DFT results

Compound & Functional & log10 of the forward rate constant in s⁻¹ at 200 °C & log10 of the forward rate constant in s⁻¹ at 300 °C & log10 of the forward rate constant in s⁻¹ at 400 °C & log10 of the reverse rate constant in s⁻¹ at 300 °C, per site at unit coverages \\
\hline
decomposition of surface-bound CH3CNC to surface-bound CH2CNC and hydrogen adatom on Rh(111) & harmonic transition-state theory on RPBE//rev-vdW-DF2 & 3.5 & 5.0 & 6.0 & 7.9 \\
N-transfer step from adsorbed CH$_3$N to the Mo(321) surface, CH$_3$N* → CH$_3$* + N* & harmonic transition-state theory on RPBE//rev-vdW-DF2 & -4.3 & -1.3 & 0.8 & -8.0 \\